Calculations on CrPtS4 in P2/m with DFT-LDA (remark: doubtful: it includes the strain energy of another functional's geometry) yield an E_f of -0.48 eV/atom. With MACE-MPA-0 (machine-learned potential), we obtain for Sr2NbZrO6 in I4/m an E_f of -3.14 eV/atom.